Simulation summary

r2SCAN+rVV10 predicts that an interstitial Cr atom (Crᵢ) in orthorhombic Sb₂Se₃ (No. 62) has a Q_Bader(Cr), q = +3 of 1.19 e, a Q_Bader(Cr), q = +2 of 1.08 e, a Q_Bader(Cr), q = -1 of 1.01 e and a Q_Bader(Cr), q = -3 of 0.99 e.